DFT results

monoclinic rhodium monotelluride (No. 14) / r2SCAN / CIELAB lightness 78 / CIELAB a* (+ red, − green) 1 / yellowness (b*) 1 / CIELAB chroma C* 2
orthorhombic CuTaSi (No. 74) / r2SCAN / CIELAB lightness 77 / CIELAB a* (+ red, − green) -1 / yellowness (b*) 2 / CIELAB chroma C* 2